When ordered In<sub>0.125</sub>Ga<sub>0.375</sub>Al<sub>0.5</sub>Sb<sub>0.875</sub>As<sub>0.125</sub> (#1) is calculated with hybrid DFT (HSE06), the mass density is 4.857 g cm⁻³, the nearest-neighbor distance averaged over all atoms is 2.617 Å, the lattice parameter a is 8.686 Å, the lattice parameter b is 8.693 Å, the c is 8.696 Å and the mean separation ⟨d⟩ between arsenic and its 4 closest neighbors is 2.560 Å.

We ran HSE12+SOC on the (010) face of HfTa<sub>2</sub>MoC<sub>4</sub> (#12) (6.3 Å film) (remark: doubtful: it includes the strain energy of another functional's geometry) and found that its surface energy γ is 3.4 J/m2.